DFT results

P2WO8 (space group P-3m1), two-dimensional (2D) nanosheet, 2-layer slab; GGA-PBEsol; ionization potential: 9.7 eV
BaMgF4 (space group Cmcm), (010) facet, 7.2 Å thick layer; r²SCAN; ionization potential: 8.7 eV
Cs2PtF6 (space group P-3m1), (11-20) surface, 9.3 Å film; HSEsol; ionization potential: 7.6 eV
Ag2HfCl6, neutral chlorine vacancy defect in a sheet, 36-site supercell; GGA-PBEsol; ionization potential: 5.0 eV
Hf2SnSe5Te (space group Cm), sheet, 1 layer; r2SCAN+D3(BJ) (remark: doubtful); ionization potential: 5.7 eV
RbMgCrBr6, (11-20) film, about 10 Å thick, with I for the outermost Br; sX-LDA; ionization potential: 6.9 eV
HfZrSnS6, tin-site titanium in a sheet, sublattice concentration 1/4; GGA-PBEsol; ionization potential: 6.5 eV
PbCdOCl2 (space group P21/c), (010) surface, 12.1 Å film; LDA; ionization potential: 7.3 eV
Cs2LiSb (space group Cmcm), (010) facet, 8.7 Å thick layer; r²SCAN; ionization potential: 1.4 eV
TlHF2, (100) film, about 9 Å thick (on the ordered crystal's own axes), with Br for the outermost F; r²SCAN; ionization potential: 7.3 eV
ordered Hf0.5Zr0.5S3, two-dimensional (2D) nanosheet; rev-vdW-DF2 (remark: doubtful); ionization potential: 6.1 eV
CsThS2F (space group P21/m), (010) facet, 10.4 Å thick layer; r²SCAN; ionization potential: 4.5 eV
ZrTeS4, sulfur-site antimony (next to 2 Te and 1 Zr) in a sheet, sublattice concentration 1/48; HSE12s (remark: doubtful: the cells may differ in a second way, such as a distortion that only some of them made, so their differences needn't come from the stated change); ionization potential: 6.5 eV
BaTiV2O8 (space group P-3m1), (10-10) facet, 14.3 Å thick layer; r2SCAN+D3(BJ); ionization potential: 8.0 eV
NaO3Cl (space group P213), (110) facet, 9.3 Å thick layer; GGA-PBEsol; ionization potential: 6.6 eV
alpha-cristobalite GeO2 (space group P41212), (100) facet, 5.0 Å thick layer; r2SCAN+rVV10; ionization potential: 8.8 eV